r2SCAN predicts that AgTaWO<sub>6</sub> (R3) has a mean Bader atomic volume of silver of 16.1 Å3, a mean Bader atomic volume of tantalum of 9.1 Å3, a mean Bader atomic volume of tungsten of 8.6 Å3 and a mean Bader atomic volume of oxygen of 13.4 Å3.